Relaxed structures from a DFT study of H at the Σ7 (321)[-111] symmetric tilt grain boundary in bcc W

They can include metastable forms and reference structures, such as a clean host or a free molecule. Learned potentials proposed many of the starting structures, and made any amorphous part.

A slab (HW150), relaxed in r2SCAN with the first 20 atoms held:
151
Lattice="7.3185 6.8458 0 -6.4037 6.8458 0 0 0 37.47" pbc="T T F"
W -4.955 8.103 17.14
W -2.21 8.103 17.14
W 0.534 8.103 17.14
W 3.279 8.103 17.14
W 6.023 8.103 17.14
W -4.148 5.714 18.23
W -1.404 5.714 18.23
W 1.34 5.714 18.23
W 4.085 5.714 18.23
W 0.426 12.56 18.23
W 0.452 1.221 19.475
W -3.207 8.066 19.475
W -0.463 8.066 19.475
W 2.282 8.066 19.475
W 5.026 8.066 19.475
W -3.259 3.733 19.985
W -0.514 3.733 19.985
W 2.23 3.733 19.985
W -1.43 10.579 19.985
W 1.315 10.579 19.985
W -4.156 5.556 6.501
W -1.412 5.556 6.501
W 1.332 5.556 6.501
W 4.077 5.556 6.501
W 0.418 12.402 6.501
W -0.471 3.158 7.253
W 2.274 3.158 7.253
W -1.386 10.004 7.253
W 1.359 10.004 7.253
W 4.103 10.004 7.253
W 0.52 0.73 7.963
W -3.139 7.576 7.963
W -0.394 7.575 7.963
W 2.35 7.576 7.963
W 5.095 7.576 7.963
W -2.24 5.127 8.858
W 0.504 5.127 8.858
W 3.249 5.127 8.859
W -0.41 11.973 8.859
W 2.334 11.973 8.858
W -1.312 2.677 9.691
W 1.432 2.677 9.691
W -2.227 9.523 9.691
W 0.517 9.523 9.691
W 3.262 9.523 9.691
W -4.056 7.081 10.535
W -1.312 7.081 10.535
W 1.432 7.081 10.535
W 4.177 7.081 10.535
W 6.921 7.081 10.535
W -3.167 4.63 11.416
W -0.422 4.63 11.416
W 2.322 4.63 11.416
W -1.337 11.476 11.416
W 1.407 11.476 11.416
W 0.497 2.188 12.237
W -3.162 9.034 12.237
W -0.418 9.034 12.237
W 2.327 9.034 12.237
W 5.071 9.034 12.237
W -4.997 6.587 13.084
W -2.252 6.587 13.084
W 0.492 6.587 13.084
W 3.237 6.587 13.084
W 5.981 6.587 13.084
W -1.337 4.146 13.96
W 1.408 4.146 13.96
W 4.152 4.146 13.96
W 0.493 10.991 13.96
W 3.237 10.992 13.96
W -0.414 1.722 14.735
W -4.073 8.568 14.735
W -1.329 8.568 14.735
W 1.416 8.568 14.735
W 4.16 8.568 14.735
W -3.18 6.084 15.614
W -0.435 6.084 15.614
W 2.309 6.084 15.614
W 5.054 6.084 15.614
W 1.394 12.93 15.613
W -2.299 3.697 16.599
W 0.446 3.697 16.599
W 3.19 3.697 16.599
W -0.469 10.543 16.599
W 2.276 10.543 16.599
W -4.143 6.104 21.025
W -1.397 6.104 21.024
W 1.347 6.104 21.025
W 4.091 6.104 21.026
W 0.433 12.949 21.023
W -1.392 1.749 21.888
W 1.352 1.749 21.888
W -2.307 8.595 21.888
W 0.437 8.595 21.888
W 3.182 8.595 21.888
W -2.318 4.164 22.655
W 0.426 4.164 22.655
W 3.17 4.163 22.655
W -0.489 11.009 22.655
W 2.256 11.01 22.655
W -5.983 6.61 23.549
W -3.238 6.609 23.546
W -0.493 6.609 23.547
W 2.252 6.61 23.548
W 4.995 6.609 23.545
W -0.495 2.217 24.382
W 2.25 2.218 24.383
W -1.41 9.064 24.382
W 1.335 9.064 24.382
W 4.08 9.063 24.384
W -4.154 4.65 25.209
W -1.407 4.648 25.209
W 1.337 4.648 25.21
W 4.082 4.65 25.212
W 0.422 11.495 25.209
W -5.065 7.099 26.06
W -2.324 7.099 26.059
W 0.419 7.099 26.059
W 3.165 7.098 26.06
W 5.912 7.099 26.067
W -2.305 2.711 26.929
W 0.442 2.705 26.931
W -3.216 9.552 26.933
W -0.472 9.555 26.93
W 2.271 9.555 26.931
W -3.214 5.145 27.771
W -0.471 5.141 27.769
W 2.273 5.143 27.772
W 5.016 5.14 27.771
W 1.358 11.99 27.77
W -0.503 0.748 28.594
W -4.15 7.594 28.618
W -1.399 7.593 28.611
W 1.342 7.594 28.613
W 4.088 7.596 28.608
W -1.383 3.182 29.502
W 1.356 3.195 29.503
W -2.303 10.036 29.506
W 0.444 10.042 29.505
W 3.187 10.038 29.505
W -5.119 5.627 30.197
W -2.378 5.623 30.207
W 0.364 5.62 30.209
W 3.11 5.626 30.208
W 5.859 5.643 30.205
W 0.343 1.196 31.028
W -3.337 8.02 30.991
W -0.578 8.018 30.969
W 2.169 8.015 30.966
W 4.939 8.027 30.969
H -4.682 8.15 32.318

A slab (HW150), relaxed in r2SCAN with the first 20 atoms held:
151
Lattice="7.3185 6.8458 0 -6.4037 6.8458 0 0 0 37.47" pbc="T T F"
W -4.955 8.103 17.14
W -2.21 8.103 17.14
W 0.534 8.103 17.14
W 3.279 8.103 17.14
W 6.023 8.103 17.14
W -4.148 5.714 18.23
W -1.404 5.714 18.23
W 1.34 5.714 18.23
W 4.085 5.714 18.23
W 0.426 12.56 18.23
W 0.452 1.221 19.475
W -3.207 8.066 19.475
W -0.463 8.066 19.475
W 2.282 8.066 19.475
W 5.026 8.066 19.475
W -3.259 3.733 19.985
W -0.514 3.733 19.985
W 2.23 3.733 19.985
W -1.43 10.579 19.985
W 1.315 10.579 19.985
H 0.845 2.03 6.447
W -4.143 5.526 6.491
W 4.07 5.544 6.507
W -1.414 5.555 6.495
W 1.332 5.56 6.503
W 0.419 12.375 6.498
W 2.3 3.149 7.238
W -0.47 3.171 7.241
W -1.386 9.99 7.254
W 1.359 9.994 7.252
W 4.111 9.997 7.259
W 0.51 0.703 7.948
W -3.127 7.552 7.961
W -0.39 7.569 7.965
W 2.351 7.571 7.966
W 5.087 7.566 7.97
W -2.237 5.118 8.862
W 0.506 5.12 8.858
W 3.25 5.119 8.864
W -0.408 11.965 8.859
W 2.338 11.964 8.855
W -1.311 2.674 9.692
W 1.435 2.67 9.687
W -2.227 9.517 9.692
W 0.518 9.518 9.693
W 3.261 9.518 9.697
W -4.057 7.076 10.531
W -1.312 7.075 10.536
W 1.432 7.076 10.537
W 4.178 7.077 10.535
W 6.925 7.076 10.529
W -3.166 4.626 11.417
W -0.422 4.623 11.416
W 2.321 4.625 11.416
W -1.336 11.471 11.416
W 1.408 11.472 11.416
W 0.498 2.183 12.236
W -3.161 9.029 12.236
W -0.417 9.03 12.238
W 2.328 9.029 12.238
W 5.073 9.029 12.236
W -4.997 6.584 13.082
W -2.252 6.584 13.083
W 0.492 6.583 13.085
W 3.237 6.583 13.085
W 5.981 6.583 13.085
W -1.336 4.143 13.961
W 1.407 4.143 13.961
W 4.152 4.143 13.96
W 0.493 10.989 13.961
W 3.238 10.988 13.96
W -0.413 1.72 14.735
W -4.073 8.566 14.735
W -1.329 8.566 14.735
W 1.416 8.565 14.736
W 4.161 8.566 14.736
W -3.18 6.083 15.614
W -0.436 6.082 15.614
W 2.309 6.082 15.614
W 5.053 6.082 15.614
W 1.394 12.928 15.614
W -2.299 3.696 16.6
W 0.446 3.696 16.6
W 3.19 3.696 16.599
W -0.469 10.542 16.599
W 2.276 10.542 16.599
W -4.139 6.104 21.024
W -1.394 6.104 21.024
W 1.35 6.104 21.024
W 4.095 6.104 21.025
W 0.435 12.949 21.024
W -1.388 1.749 21.888
W 1.356 1.749 21.888
W -2.303 8.595 21.888
W 0.442 8.595 21.888
W 3.186 8.595 21.888
W -2.313 4.164 22.656
W 0.431 4.164 22.656
W 3.176 4.164 22.656
W -0.483 11.01 22.656
W 2.261 11.01 22.655
W -5.976 6.61 23.548
W -3.232 6.61 23.548
W -0.487 6.609 23.548
W 2.257 6.61 23.548
W 5.001 6.61 23.548
W -0.488 2.218 24.382
W 2.256 2.218 24.382
W -1.403 9.064 24.382
W 1.342 9.064 24.382
W 4.086 9.064 24.382
W -4.145 4.649 25.21
W -1.4 4.649 25.21
W 1.344 4.649 25.21
W 4.089 4.649 25.21
W 0.429 11.495 25.21
W -5.061 7.099 26.06
W -2.317 7.099 26.06
W 0.428 7.099 26.06
W 3.172 7.099 26.06
W 5.917 7.099 26.06
W -2.293 2.708 26.93
W 0.452 2.708 26.93
W -3.208 9.554 26.93
W -0.463 9.554 26.93
W 2.281 9.554 26.93
W -3.206 5.143 27.773
W -0.462 5.143 27.773
W 2.283 5.143 27.773
W 5.027 5.143 27.773
W 1.368 11.988 27.773
W -0.476 0.749 28.61
W -4.135 7.595 28.61
W -1.391 7.595 28.61
W 1.353 7.595 28.61
W 4.098 7.595 28.61
W -1.373 3.197 29.505
W 1.372 3.197 29.505
W -2.288 10.043 29.505
W 0.457 10.043 29.505
W 3.201 10.043 29.505
W -5.114 5.625 30.211
W -2.369 5.625 30.211
W 0.375 5.625 30.211
W 3.12 5.625 30.211
W 5.864 5.625 30.211
W 0.352 1.177 30.967
W -3.308 8.023 30.967
W -0.563 8.023 30.967
W 2.181 8.023 30.967
W 4.926 8.023 30.967

A slab (HW150), relaxed in r2SCAN with the first 20 atoms held:
151
Lattice="7.3185 6.8458 0 -6.4037 6.8458 0 0 0 37.47" pbc="T T F"
W -4.955 8.103 17.14
W -2.21 8.103 17.14
W 0.534 8.103 17.14
W 3.279 8.103 17.14
W 6.023 8.103 17.14
W -4.148 5.714 18.23
W -1.404 5.714 18.23
W 1.34 5.714 18.23
W 4.085 5.714 18.23
W 0.426 12.56 18.23
W 0.452 1.221 19.475
W -3.207 8.066 19.475
W -0.463 8.066 19.475
W 2.282 8.066 19.475
W 5.026 8.066 19.475
W -3.259 3.733 19.985
W -0.514 3.733 19.985
W 2.23 3.733 19.985
W -1.43 10.579 19.985
W 1.315 10.579 19.985
W -4.159 5.557 6.5
W -1.414 5.557 6.5
W 1.33 5.557 6.5
W 4.074 5.557 6.5
W 0.415 12.402 6.501
W -0.473 3.158 7.253
W 2.271 3.158 7.253
W -1.388 10.004 7.253
W 1.357 10.004 7.253
W 4.101 10.004 7.253
W 0.518 0.73 7.963
W -3.141 7.576 7.963
W -0.396 7.576 7.963
W 2.348 7.576 7.963
W 5.092 7.576 7.963
W -2.242 5.127 8.858
W 0.502 5.127 8.858
W 3.247 5.127 8.858
W -0.412 11.973 8.859
W 2.332 11.973 8.859
W -1.314 2.678 9.691
W 1.43 2.678 9.691
W -2.229 9.523 9.691
W 0.515 9.523 9.691
W 3.26 9.523 9.691
W -4.058 7.082 10.535
W -1.314 7.082 10.535
W 1.431 7.082 10.535
W 4.175 7.082 10.535
W 6.92 7.082 10.535
W -3.168 4.63 11.416
W -0.424 4.63 11.416
W 2.32 4.63 11.416
W -1.339 11.476 11.416
W 1.406 11.476 11.416
W 0.496 2.189 12.237
W -3.164 9.034 12.237
W -0.419 9.035 12.237
W 2.325 9.034 12.237
W 5.07 9.035 12.237
W -4.998 6.587 13.084
W -2.254 6.587 13.084
W 0.491 6.587 13.084
W 3.235 6.587 13.084
W 5.98 6.587 13.084
W -1.338 4.146 13.96
W 1.407 4.146 13.96
W 4.151 4.146 13.96
W 0.492 10.992 13.96
W 3.236 10.992 13.96
W -0.415 1.722 14.735
W -4.074 8.568 14.735
W -1.329 8.568 14.735
W 1.415 8.568 14.735
W 4.159 8.568 14.735
W -3.18 6.084 15.614
W -0.436 6.084 15.614
W 2.308 6.084 15.614
W 5.053 6.084 15.614
W 1.394 12.93 15.614
W -2.299 3.697 16.599
W 0.445 3.697 16.599
W 3.19 3.697 16.599
W -0.47 10.543 16.599
W 2.275 10.543 16.599
W -4.141 6.103 21.026
W -1.395 6.102 21.023
W 1.348 6.103 21.025
W 4.094 6.103 21.024
W 0.434 12.949 21.024
W -1.39 1.749 21.888
W 1.355 1.749 21.888
W -2.304 8.594 21.888
W 0.44 8.594 21.888
W 3.184 8.594 21.888
W -2.315 4.163 22.655
W 0.429 4.163 22.655
W 3.174 4.163 22.655
W -0.485 11.009 22.655
W 2.259 11.008 22.655
W -5.978 6.609 23.548
W -3.235 6.607 23.545
W -0.491 6.609 23.549
W 2.255 6.608 23.546
W 4.999 6.608 23.547
W -0.491 2.216 24.382
W 2.254 2.216 24.383
W -1.406 9.062 24.382
W 1.339 9.062 24.382
W 4.083 9.062 24.382
W -4.147 4.648 25.212
W -1.403 4.647 25.209
W 1.34 4.648 25.209
W 4.086 4.647 25.209
W 0.427 11.492 25.21
W -5.063 7.096 26.06
W -2.317 7.097 26.067
W 0.429 7.097 26.059
W 3.169 7.097 26.059
W 5.913 7.097 26.059
W -2.296 2.707 26.93
W 0.447 2.707 26.931
W -0.468 9.549 26.93
W 2.278 9.549 26.933
W -3.215 9.554 26.929
W -3.212 5.138 27.771
W -0.466 5.141 27.769
W 2.28 5.142 27.771
W 5.023 5.139 27.769
W 1.364 11.986 27.772
W -0.482 0.746 28.612
W -4.14 7.594 28.608
W -1.412 7.591 28.593
W 1.344 7.592 28.617
W 4.095 7.59 28.611
W -1.38 3.194 29.505
W 1.363 3.19 29.505
W -2.292 10.025 29.501
W 0.447 10.038 29.503
W 3.192 10.033 29.506
W -5.117 5.624 30.208
W -2.368 5.641 30.204
W 0.376 5.624 30.197
W 3.117 5.62 30.206
W 5.859 5.617 30.209
W 0.346 1.167 30.966
W -3.288 8.024 30.969
W -0.566 8.039 31.027
W 2.158 8.017 30.991
W 4.917 8.015 30.968
H 0.811 8.152 32.316

A slab (HW150), relaxed in r2SCAN with the first 20 atoms held:
151
Lattice="7.3185 6.8458 0 -6.4037 6.8458 0 0 0 37.47" pbc="T T F"
W -4.955 8.103 17.14
W -2.21 8.103 17.14
W 0.534 8.103 17.14
W 3.279 8.103 17.14
W 6.023 8.103 17.14
W -4.148 5.714 18.23
W -1.404 5.714 18.23
W 1.34 5.714 18.23
W 4.085 5.714 18.23
W 0.426 12.56 18.23
W 0.452 1.221 19.475
W -3.207 8.066 19.475
W -0.463 8.066 19.475
W 2.282 8.066 19.475
W 5.026 8.066 19.475
W -3.259 3.733 19.985
W -0.514 3.733 19.985
W 2.23 3.733 19.985
W -1.43 10.579 19.985
W 1.315 10.579 19.985
H 0.965 3.591 5.913
W -4.167 5.557 6.492
W -1.452 5.576 6.494
W 1.321 5.568 6.506
W 4.075 5.569 6.505
W 0.415 12.407 6.502
W -0.48 3.149 7.219
W 2.283 3.154 7.239
W -1.386 10.012 7.248
W 1.358 10.012 7.248
W 4.109 10.013 7.252
W 0.518 0.723 7.975
W -3.14 7.578 7.96
W -0.393 7.584 7.955
W 2.347 7.591 7.958
W 5.093 7.586 7.965
W -2.243 5.126 8.856
W 0.5 5.128 8.855
W 3.25 5.127 8.857
W -0.413 11.974 8.86
W 2.331 11.973 8.859
W -1.316 2.681 9.692
W 1.431 2.677 9.687
W -2.228 9.526 9.689
W 0.515 9.526 9.689
W 3.261 9.527 9.694
W -4.056 7.083 10.536
W -1.314 7.083 10.533
W 1.431 7.084 10.531
W 4.174 7.084 10.534
W 6.918 7.083 10.534
W -3.168 4.632 11.417
W -0.425 4.631 11.415
W 2.319 4.63 11.413
W -1.339 11.478 11.416
W 1.406 11.477 11.416
W 0.496 2.19 12.236
W -3.163 9.036 12.235
W -0.418 9.036 12.236
W 2.326 9.035 12.236
W 5.071 9.036 12.236
W -4.998 6.589 13.083
W -2.252 6.589 13.084
W 0.491 6.588 13.083
W 3.235 6.588 13.083
W 5.98 6.589 13.084
W -1.337 4.147 13.959
W 1.407 4.147 13.959
W 4.151 4.147 13.959
W 0.492 10.993 13.96
W 3.236 10.993 13.959
W -0.414 1.723 14.735
W -4.074 8.569 14.735
W -1.33 8.569 14.735
W 1.415 8.569 14.735
W 4.16 8.569 14.735
W -3.18 6.085 15.613
W -0.436 6.085 15.613
W 2.308 6.085 15.613
W 5.053 6.085 15.613
W 1.394 12.931 15.614
W -2.299 3.698 16.598
W 0.446 3.697 16.598
W 3.19 3.697 16.598
W -0.469 10.543 16.599
W 2.275 10.543 16.598
W -4.14 6.104 21.024
W -1.395 6.104 21.024
W 1.349 6.104 21.024
W 4.094 6.104 21.024
W 0.434 12.95 21.024
W -1.389 1.75 21.888
W 1.355 1.75 21.888
W -2.304 8.596 21.888
W 0.44 8.596 21.888
W 3.185 8.596 21.888
W -2.315 4.165 22.655
W 0.43 4.165 22.655
W 3.174 4.165 22.656
W -0.485 11.011 22.655
W 2.259 11.011 22.655
W -5.978 6.611 23.547
W -3.234 6.611 23.547
W -0.489 6.611 23.547
W 2.255 6.611 23.547
W 4.999 6.611 23.548
W -0.49 2.22 24.382
W 2.254 2.22 24.382
W -1.405 9.065 24.382
W 1.339 9.065 24.382
W 4.084 9.066 24.382
W -4.147 4.65 25.21
W -1.403 4.65 25.21
W 1.342 4.65 25.21
W 4.086 4.65 25.21
W 0.427 11.496 25.21
W -5.064 7.1 26.06
W -2.319 7.1 26.06
W 0.425 7.101 26.06
W 3.17 7.1 26.06
W 5.914 7.101 26.06
W -2.296 2.71 26.93
W 0.449 2.71 26.93
W -3.21 9.556 26.93
W -0.466 9.556 26.93
W 2.279 9.556 26.93
W -3.209 5.145 27.772
W -0.465 5.145 27.772
W 2.28 5.145 27.772
W 5.024 5.145 27.772
W 1.365 11.991 27.772
W -0.479 0.751 28.61
W -4.139 7.597 28.61
W -1.394 7.597 28.61
W 1.35 7.597 28.61
W 4.095 7.597 28.61
W -1.376 3.199 29.504
W 1.368 3.199 29.504
W -2.291 10.045 29.504
W 0.454 10.045 29.504
W 3.198 10.045 29.504
W -5.117 5.627 30.211
W -2.372 5.627 30.211
W 0.372 5.627 30.211
W 3.116 5.627 30.211
W 5.861 5.627 30.211
W 0.348 1.18 30.966
W -3.311 8.025 30.966
W -0.567 8.025 30.966
W 2.178 8.025 30.966
W 4.922 8.025 30.966

A slab (HW150), relaxed in r2SCAN with the first 20 atoms held:
151
Lattice="7.3185 6.8458 0 -6.4037 6.8458 0 0 0 37.47" pbc="T T F"
W -4.955 8.103 17.14
W -2.21 8.103 17.14
W 0.534 8.103 17.14
W 3.279 8.103 17.14
W 6.023 8.103 17.14
W -4.148 5.714 18.23
W -1.404 5.714 18.23
W 1.34 5.714 18.23
W 4.085 5.714 18.23
W 0.426 12.56 18.23
W 0.452 1.221 19.475
W -3.207 8.066 19.475
W -0.463 8.066 19.475
W 2.282 8.066 19.475
W 5.026 8.066 19.475
W -3.259 3.733 19.985
W -0.514 3.733 19.985
W 2.23 3.733 19.985
W -1.43 10.579 19.985
W 1.315 10.579 19.985
W -4.159 5.557 6.501
W -1.414 5.557 6.501
W 1.33 5.557 6.501
W 4.075 5.557 6.501
W 0.415 12.403 6.501
W -0.473 3.159 7.253
W 2.272 3.159 7.253
W -1.388 10.004 7.253
W 1.357 10.005 7.253
W 4.101 10.005 7.253
W 0.519 0.731 7.963
W -3.141 7.576 7.963
W -0.396 7.576 7.963
W 2.348 7.576 7.963
W 5.093 7.576 7.963
W -2.242 5.128 8.859
W 0.503 5.128 8.859
W 3.247 5.128 8.859
W -0.412 11.973 8.859
W 2.332 11.973 8.859
W -1.314 2.678 9.691
W 1.43 2.678 9.691
W -2.229 9.524 9.691
W 0.516 9.524 9.691
W 3.26 9.524 9.691
W -4.058 7.082 10.535
W -1.314 7.082 10.535
W 1.431 7.082 10.535
W 4.175 7.082 10.535
W 6.92 7.082 10.535
W -3.168 4.631 11.416
W -0.424 4.631 11.416
W 2.321 4.631 11.416
W -1.339 11.476 11.416
W 1.406 11.476 11.416
W 0.496 2.189 12.237
W -3.164 9.035 12.237
W -0.419 9.035 12.237
W 2.325 9.035 12.237
W 5.07 9.035 12.237
W -4.998 6.588 13.084
W -2.254 6.588 13.084
W 0.491 6.588 13.084
W 3.235 6.588 13.084
W 5.98 6.588 13.084
W -1.338 4.146 13.96
W 1.407 4.146 13.96
W 4.151 4.146 13.96
W 0.492 10.992 13.96
W 3.236 10.992 13.96
W -0.414 1.723 14.735
W -4.074 8.568 14.735
W -1.329 8.568 14.735
W 1.415 8.568 14.735
W 4.16 8.568 14.735
W -3.18 6.084 15.614
W -0.436 6.084 15.614
W 2.309 6.084 15.614
W 5.053 6.084 15.614
W 1.394 12.93 15.614
W -2.299 3.697 16.599
W 0.445 3.697 16.599
W 3.19 3.697 16.599
W -0.469 10.543 16.599
W 2.275 10.543 16.599
W -4.14 6.104 21.025
W -1.395 6.104 21.024
W 1.349 6.104 21.024
W 4.093 6.104 21.025
W 0.434 12.95 21.024
W -1.389 1.75 21.888
W 1.355 1.75 21.889
W -2.304 8.596 21.888
W 0.44 8.596 21.888
W 3.185 8.596 21.888
W -2.315 4.165 22.655
W 0.43 4.165 22.656
W 3.175 4.165 22.656
W -0.485 11.011 22.655
W 2.259 11.011 22.654
W -5.978 6.611 23.548
W -3.233 6.611 23.548
W -0.489 6.61 23.547
W 2.255 6.611 23.547
W 5 6.611 23.548
W -0.491 2.22 24.383
W 2.254 2.22 24.384
W -1.406 9.066 24.382
W 1.339 9.066 24.381
W 4.084 9.066 24.381
W -4.146 4.65 25.21
W -1.402 4.65 25.212
W 1.341 4.65 25.211
W 4.086 4.651 25.21
W 0.428 11.496 25.207
W -5.063 7.101 26.059
W -2.319 7.1 26.061
W 0.425 7.1 26.06
W 3.169 7.101 26.059
W 5.913 7.103 26.06
W -2.294 2.711 26.938
W 0.453 2.71 26.933
W -3.212 9.554 26.932
W -0.468 9.556 26.928
W 2.279 9.556 26.929
W -3.213 5.147 27.77
W -0.465 5.147 27.776
W 2.278 5.146 27.772
W 5.024 5.143 27.767
W 1.362 11.99 27.77
W -0.478 0.746 28.61
W -4.134 7.593 28.611
W -1.391 7.598 28.61
W 1.348 7.606 28.605
W 4.091 7.593 28.609
W -1.397 3.184 29.512
W 1.378 3.202 29.513
W -2.296 10.041 29.505
W 0.451 10.045 29.504
W 3.196 10.043 29.506
W -5.128 5.624 30.217
W -2.392 5.637 30.208
W 0.367 5.638 30.228
W 3.13 5.63 30.201
W 5.862 5.62 30.212
H 0.122 3.79 30.84
W 0.346 1.149 30.97
W -3.315 8.012 30.974
W -0.564 8.028 30.97
W 2.171 8.019 30.965
W 4.915 8.017 30.97
